We ran r2SCAN+rVV10, quasi-harmonic to first order on Cs4V2O7 (C2/m) and found that its thermal pressure coefficient αK_T at 300 K calculated with r²SCAN is 2.71 MPa/K, its average Grüneisen parameter at 300 K from dispersion-corrected r2SCAN is 1.715 and its αV/3 at 300 K (r2SCAN) is 28.0 ×10⁻⁶ K⁻¹.
We ran r2SCAN+rVV10, quasi-harmonic to first order on Li3YBi2 (P-3m1) and found that its thermal pressure coefficient αK_T at 300 K calculated with r²SCAN is 2.58 MPa/K, its Grüneisen γ (300 K, r²SCAN) is 1.54 and its αV/3 at 300 K (r2SCAN) is 20.7 ×10⁻⁶ K⁻¹.